Calculated properties

PBE gives the neutral P vacancy in tetragonal Hf2Si2PI (P4mm) (24-atom cell, from the pure elements) an E_f of 2.09 eV.

PBEsol gives an I atom occupying a Te lattice site (next to 3 Be and 1 Cd) in trigonal BeCd2Te3 (P3m1) (1 in 12) a unit-cell parameter a of 4.456 angstrom, a lattice constant c of 10.79 angstrom, a mean dopant–neighbour distance over the 4 closest atoms of 3.289 angstrom and a volume change per atom of 3.158 %.